Computed values

| crystal | symmetry | case | method | result | experimental value |
|---|---|---|---|---|---|
| ScIn(BO3)2 | R-3 | - | Boltzmann equation in r2SCAN | ratio of coherence conductivity κ_c to total lattice thermal conductivity κ_L at room temperature (BTE with the r2SCAN functional) 2.07 %; ratio of κ_L in the most conductive direction to that in the least conductive at room temperature (Boltzmann transport, r²SCAN) 1.16; smallest principal value of the lattice thermal conductivity tensor at room temperature calculated with the r²SCAN functional 12.7 W m-1 K-1; mean ratio of phonon line width to phonon frequency at room temperature (DFT-BTE, r2SCAN) 1.10 %; r2SCAN BTE lattice thermal conductivity at room temperature, averaged over x, y and z 14.02 W m-1 K-1 | - |
| Hf2(CN2)N2 | P-3m1 | - | r²SCAN | theoretical density 8.22 g/cm³; energy relative to competing phases -38 meV per atom; cohesive energy per atom 6.96 eV/atom | - |
| Pt6ZrHf | P6_3/mmc, hexagonal | start: PBEsol | G₀W₀@PBEsol | inelastic lifetime τ of 2 eV electrons from PBEsol-based G0W0 17.3 fs; electron IMFP at 2 eV from PBEsol-based G0W0 3.8 nm; τ_h at 2 eV (G₀W₀, PBEsol starting point) 12.4 fs; hole inelastic mean free path at 2 eV (G0W0 on top of PBEsol) 3.3 nm; electron IMFP at 5 eV from PBEsol-based G0W0 0.9 nm | - |
| α-cobalt(II) orthosilicate | - | - | r²SCAN | theoretical density 4.77 g/cm³; energy relative to competing phases 55 meV per atom; cohesive energy per atom 5.56 eV/atom | density 4.716 g/cm³ (olivine, 298 K, X-ray diffraction) |
| Ti4As3 | I-43d, cubic | - | r2SCAN+rVV10 | theoretical E_g 0.00 eV | - |
| orthorhombic lanthanum yttrium oxide | - | - | r2SCAN+rVV10 | theoretical density 6.05 g/cm³; energy relative to competing phases 12 meV per atom; cohesive energy per atom 7.24 eV/atom | - |
| NdCdAsO | P4/nmm | - | r2SCAN+rVV10 | ΔE_f -1.96 eV/atom | - |
| CaFe2O4-type Dy2BaO4 | - | - | PBE0 | static dielectric constant ε_0 18.4 | - |
| Ga2SbAs | I-42d | - | r2SCAN+rVV10, harmonic | lowest r2SCAN vibrational frequency among modes that double the unit cell (negative for an imaginary mode) 52 cm⁻¹; ω_max(Γ) (r2SCAN, no LO-TO splitting) 258 cm⁻¹; lowest optical phonon frequency ω_opt(Γ) in r2SCAN (< 0 if imaginary) 66 cm⁻¹; average phonon frequency (r2SCAN) 164 cm⁻¹; zero-point vibrational energy (ZPVE) from the r2SCAN meta-GGA 30.5 meV per atom; upper edge divided by lower edge of the lowest-frequency gap in the r2SCAN phonon spectrum (set to 1 without a gap) 1.03 | - |
| Y3SbO7 | Cmcm, orthorhombic | - | r²SCAN | electronic part of the relative permittivity (ε_el) 3.92; lowest zone-center optical phonon frequency 50 cm⁻¹; highest Γ-point phonon frequency including LO–TO splitting 798 cm⁻¹; average frequency of the IR-active modes 80 cm⁻¹ | - |
| WLuO4 | P-1, triclinic | - | r2SCAN+U | shear modulus 67 GPa; Young's modulus of elasticity 176 GPa | - |
| nickel germanate | Fd-3m, cubic | - | r²SCAN | net magnetization 0.00 μB/atom | - |
| Al6Ag5 | C2/m, monoclinic | - | linear response in r2SCAN | EPC constant λ 0.39 | - |
| AgNa2P | Cmcm, orthorhombic | - | r2SCAN+rVV10 | shear modulus 21 GPa; Young's modulus of elasticity 52 GPa | - |
| GdTlSe2 | R-3m, rhombohedral | - | r²SCAN | theoretical E_g 1.56 eV | - |
| double perovskite NbScBa2O6(100) slab | Fm-3m, cubic | - | r²SCAN | E_surf 1.18 J m-2 | - |